Within DFT-r2SCAN, Y2MgS4 in Pnma is found to have an electrons per atom (filled shells, Y 4d) of 1.7, an electrons per atom (filled shells, S 3p) of 5.0 and a band centre from the valence band top (filled shells, S 3p) of -1.62 eV.

Ba2TiAs3 in Cmcm was studied in r2SCAN+rVV10, where its electrons per atom (filled shells, Ba 5p) equals 6.0, its band centre from the Fermi level (filled shells, Ba 5p) equals -13.85 eV, its electrons per atom (filled shells, Ti 3d) equals 2.8, its band centre from the Fermi level (filled shells, Ti 3d) equals -2.15 eV, its electrons per atom (filled shells, As 4s) equals 1.7 and its band centre from the Fermi level (filled shells, As 4s) equals -10.36 eV.

ordered LaMg1.5Zn0.5Ni in Cm, No. 8 was studied in DFT-r2SCAN, where its electrons per atom (filled shells, La 5d) equals 2.9, its band centre from the Fermi level (filled shells, La 5d) equals -1.86 eV, its electrons per atom (filled shells, La 4f) equals 0.2, its band centre from the Fermi level (filled shells, La 4f) equals -1.22 eV, its electrons per atom (filled shells, Ni 3d) equals 9.0 and its band centre from the Fermi level (filled shells, Ni 3d) equals -1.70 eV.

Within DFT-r2SCAN, TiTaWRh in F-43m is found to have an electrons per atom (filled shells, Rh 4d) of 8.1 and a band centre from the Fermi level (filled shells, Rh 4d) of -3.64 eV.

Nb6RuPt in Pm-3 was studied in DFT-r2SCAN, where its electrons per atom (filled shells, Nb 4d) equals 4.2, its band centre from the Fermi level (filled shells, Nb 4d) equals -2.25 eV, its electrons per atom (filled shells, Ru 4d) equals 7.2, its band centre from the Fermi level (filled shells, Ru 4d) equals -2.69 eV, its electrons per atom (filled shells, Pt 5d) equals 8.7 and its band centre from the Fermi level (filled shells, Pt 5d) equals -4.41 eV.

C3H7KN8O4 in P-1, No. 2 was studied in r2SCAN+rVV10, where its electrons per atom (filled shells, N 2p) equals 3.2, its band centre from the valence band top (filled shells, N 2p) equals -5.27 eV, its electrons per atom (filled shells, H 1s) equals 0.4 and its band centre from the valence band top (filled shells, H 1s) equals -7.57 eV.

Within r2SCAN+rVV10, C16H14IN3O2 in P1, No. 1 is found to have an electrons per atom (filled shells, N 2p) of 3.1, a band centre from the valence band top (filled shells, N 2p) of -4.91 eV, an electrons per atom (filled shells, I 5p) of 5.0 and a band centre from the valence band top (filled shells, I 5p) of -2.09 eV.

Ca1 Mo6 Te6 in P-6, No. 174 was studied in r2SCAN+rVV10, where its electrons per atom (filled shells, Mo 4d) equals 5.2, its band centre from the Fermi level (filled shells, Mo 4d) equals -3.09 eV, its electrons per atom (filled shells, Te 5s) equals 1.8, its band centre from the Fermi level (filled shells, Te 5s) equals -12.03 eV, its electrons per atom (filled shells, Te 5p) equals 4.4 and its band centre from the Fermi level (filled shells, Te 5p) equals -3.57 eV.

GdBr3·6H2O in P2/c was studied in r2SCAN+rVV10, where its electrons per atom (filled shells, Gd 5d) equals 1.2, its band centre from the valence band top (filled shells, Gd 5d) equals -3.16 eV, its electrons per atom (filled shells, Gd 4f) equals 7.0, its band centre from the valence band top (filled shells, Gd 4f) equals -2.83 eV, its electrons per atom (filled shells, O 2p) equals 5.0 and its band centre from the valence band top (filled shells, O 2p) equals -4.21 eV.

Within DFT-r2SCAN, N1 Pa1 in Fm-3m, No. 225 is found to have an electrons per atom (filled shells, Pa 6d) of 2.2, a band centre from the Fermi level (filled shells, Pa 6d) of -3.31 eV, an electrons per atom (filled shells, Pa 5f) of 1.6, a band centre from the Fermi level (filled shells, Pa 5f) of -1.86 eV, an electrons per atom (filled shells, N 2p) of 3.7 and a band centre from the Fermi level (filled shells, N 2p) of -4.30 eV.

Within DFT-r2SCAN, La3 Mg4 Ni4 in Immm, No. 71 is found to have an electrons per atom (filled shells, La 5d) of 2.7, a band centre from the Fermi level (filled shells, La 5d) of -1.97 eV, an electrons per atom (filled shells, La 4f) of 0.2, a band centre from the Fermi level (filled shells, La 4f) of -1.29 eV, an electrons per atom (filled shells, Ni 3d) of 9.0 and a band centre from the Fermi level (filled shells, Ni 3d) of -1.62 eV.

F5 Na2 Sc1 in Cmcm, No. 63 was studied in DFT-r2SCAN, where its electrons per atom (filled shells, Sc 3d) equals 1.0, its band centre from the valence band top (filled shells, Sc 3d) equals -1.88 eV, its electrons per atom (filled shells, F 2p) equals 5.7 and its band centre from the valence band top (filled shells, F 2p) equals -1.10 eV.

Within DFT-r2SCAN, La2 Pd1 Sn1 in Amm2, No. 38 is found to have an electrons per atom (filled shells, Sn 5s) of 1.3, a band centre from the Fermi level (filled shells, Sn 5s) of -7.21 eV, an electrons per atom (filled shells, Sn 5p) of 3.0 and a band centre from the Fermi level (filled shells, Sn 5p) of -1.72 eV.

La4 Pd15 Y1 in P4/mmm, No. 123 was studied in DFT-r2SCAN, where its electrons per atom (filled shells, La 5d) equals 2.2, its band centre from the Fermi level (filled shells, La 5d) equals -2.97 eV, its electrons per atom (filled shells, La 4f) equals 0.3, its band centre from the Fermi level (filled shells, La 4f) equals -2.45 eV, its electrons per atom (filled shells, Y 4d) equals 1.9 and its band centre from the Fermi level (filled shells, Y 4d) equals -2.80 eV.

C12H11FO4S in P-1 was studied in r2SCAN+rVV10, where its electrons per atom (filled shells, C 2p) equals 2.7, its band centre from the valence band top (filled shells, C 2p) equals -5.21 eV, its electrons per atom (filled shells, H 1s) equals 0.7, its band centre from the valence band top (filled shells, H 1s) equals -5.67 eV, its electrons per atom (filled shells, O 2p) equals 4.4 and its band centre from the valence band top (filled shells, O 2p) equals -4.21 eV.

Within DFT-r2SCAN, B2 Ru3 Zr1 in P6/mmm, No. 191 is found to have an electrons per atom (filled shells, Zr 4d) of 2.8, a band centre from the Fermi level (filled shells, Zr 4d) of -2.17 eV, an electrons per atom (filled shells, Ru 4d) of 7.2, a band centre from the Fermi level (filled shells, Ru 4d) of -2.89 eV, an electrons per atom (filled shells, B 2p) of 2.4 and a band centre from the Fermi level (filled shells, B 2p) of -4.15 eV.

Within DFT-r2SCAN, W6Mo5Cr in P-1 is found to have an electrons per atom (filled shells, W 5d) of 4.9, a band centre from the Fermi level (filled shells, W 5d) of -3.14 eV, an electrons per atom (filled shells, Mo 4d) of 5.2, a band centre from the Fermi level (filled shells, Mo 4d) of -3.06 eV, an electrons per atom (filled shells, Cr 3d) of 5.1 and a band centre from the Fermi level (filled shells, Cr 3d) of -2.15 eV.

Ba2 Br1 H3 in P-3m1, No. 164 was studied in DFT-r2SCAN, where its electrons per atom (filled shells, Ba 5p) equals 6.0, its band centre from the valence band top (filled shells, Ba 5p) equals -12.72 eV, its electrons per atom (filled shells, H 1s) equals 1.6, its band centre from the valence band top (filled shells, H 1s) equals -1.95 eV, its electrons per atom (filled shells, Br 4p) equals 5.8 and its band centre from the valence band top (filled shells, Br 4p) equals -3.84 eV.

As1 Pd2 Y5 in I4/mcm, No. 140 was studied in DFT-r2SCAN, where its electrons per atom (filled shells, As 4p) equals 3.9 and its band centre from the Fermi level (filled shells, As 4p) equals -3.28 eV.

Au1 Ba4 Br2 Ir1 in P2/m, No. 10 was studied in r2SCAN+rVV10, where its electrons per atom (filled shells, Ba 5p) equals 6.0, its band centre from the Fermi level (filled shells, Ba 5p) equals -14.15 eV, its electrons per atom (filled shells, Ir 5d) equals 8.9, its band centre from the Fermi level (filled shells, Ir 5d) equals -1.75 eV, its electrons per atom (filled shells, Au 5d) equals 9.8 and its band centre from the Fermi level (filled shells, Au 5d) equals -4.97 eV.

Within r2SCAN+rVV10, (H3O)2SnF6·2H2O in P21/c is found to have an electrons per atom (filled shells, H 1s) of 0.4, a band centre from the valence band top (filled shells, H 1s) of -6.20 eV, an electrons per atom (filled shells, F 2p) of 5.6 and a band centre from the valence band top (filled shells, F 2p) of -1.80 eV.

Within DFT-r2SCAN, O6 Pa1 Rb2 W1 in Fm-3m, No. 225 is found to have an electrons per atom (filled shells, Rb 4p) of 5.9, a band centre from the Fermi level (filled shells, Rb 4p) of -11.53 eV, an electrons per atom (filled shells, Pa 6d) of 1.7, a band centre from the Fermi level (filled shells, Pa 6d) of -5.79 eV, an electrons per atom (filled shells, Pa 5f) of 1.5 and a band centre from the Fermi level (filled shells, Pa 5f) of -4.37 eV.

Within r2SCAN+U, Mn2 O5 Yb1 in Pbam, No. 55 is found to have an electrons per atom (filled shells, Yb 5d) of 1.1, a band centre from the Fermi level (filled shells, Yb 5d) of -4.07 eV, an electrons per atom (filled shells, Yb 4f) of 13.2, a band centre from the Fermi level (filled shells, Yb 4f) of -2.07 eV, an electrons per atom (filled shells, Mn 3d) of 4.8 and a band centre from the Fermi level (filled shells, Mn 3d) of -4.12 eV.

In4 Pd2 Sc5 in Pbam, No. 55 was studied in DFT-r2SCAN, where its electrons per atom (filled shells, Sc 3d) equals 1.8, its band centre from the Fermi level (filled shells, Sc 3d) equals -1.87 eV, its electrons per atom (filled shells, Pd 4d) equals 9.2, its band centre from the Fermi level (filled shells, Pd 4d) equals -3.83 eV, its electrons per atom (filled shells, In 5s) equals 1.2 and its band centre from the Fermi level (filled shells, In 5s) equals -5.94 eV.

Within r2SCAN+rVV10, H1 K1 S4 in P-1, No. 2 is found to have an electrons per atom (filled shells, K 3p) of 6.0, a band centre from the valence band top (filled shells, K 3p) of -13.30 eV, an electrons per atom (filled shells, H 1s) of 0.5, a band centre from the valence band top (filled shells, H 1s) of -6.08 eV, an electrons per atom (filled shells, S 3p) of 4.3 and a band centre from the valence band top (filled shells, S 3p) of -3.44 eV.

Mo1 Pt1 Rh1 Ru1 in Pmmm, No. 47 was studied in DFT-r2SCAN, where its electrons per atom (filled shells, Pt 5d) equals 8.7 and its band centre from the Fermi level (filled shells, Pt 5d) equals -4.58 eV.

Within r2SCAN+rVV10, Br1 Hg2 Tl1 in Cmcm, No. 63 is found to have an electrons per atom (filled shells, Hg 5d) of 10, a band centre from the Fermi level (filled shells, Hg 5d) of -6.96 eV, an electrons per atom (filled shells, Tl 6s) of 1.9, a band centre from the Fermi level (filled shells, Tl 6s) of -5.17 eV, an electrons per atom (filled shells, Tl 6p) of 1.1 and an electrons per atom (filled shells, Br 4p) of 5.4.

Within DFT-r2SCAN, Ga4 Pd1 Ru1 Sc2 in Amm2, No. 38 is found to have an electrons per atom (filled shells, Ga 4s) of 1.1, a band centre from the Fermi level (filled shells, Ga 4s) of -6.86 eV, an electrons per atom (filled shells, Ga 4p) of 2.3 and a band centre from the Fermi level (filled shells, Ga 4p) of -3.15 eV.

Y2AlB2 in Cmmm was studied in DFT-r2SCAN, where its electrons per atom (filled shells, Y 4d) equals 2.1, its band centre from the Fermi level (filled shells, Y 4d) equals -2.29 eV, its electrons per atom (filled shells, Al 3p) equals 2.1, its band centre from the Fermi level (filled shells, Al 3p) equals -2.04 eV, its electrons per atom (filled shells, B 2p) equals 2.5 and its band centre from the Fermi level (filled shells, B 2p) equals -3.01 eV.

Within DFT-r2SCAN, H7 Na3 Ru1 in P42/mnm, No. 136 is found to have an electrons per atom (filled shells, Ru 4d) of 7.5, a band centre from the valence band top (filled shells, Ru 4d) of -1.66 eV, an electrons per atom (filled shells, H 1s) of 1.2 and a band centre from the valence band top (filled shells, H 1s) of -2.86 eV.

B2 C1 Fe2 Sc2 in C2/m, No. 12 was studied in DFT-r2SCAN, where its electrons per atom (filled shells, C 2p) equals 3.3 and its band centre from the Fermi level (filled shells, C 2p) equals -4.21 eV.

C2H5AgN2O5 in P21, No. 4 was studied in r2SCAN+rVV10, where its electrons per atom (filled shells, N 2p) equals 2.8, its band centre from the valence band top (filled shells, N 2p) equals -8.19 eV, its electrons per atom (filled shells, H 1s) equals 0.5 and its band centre from the valence band top (filled shells, H 1s) equals -7.07 eV.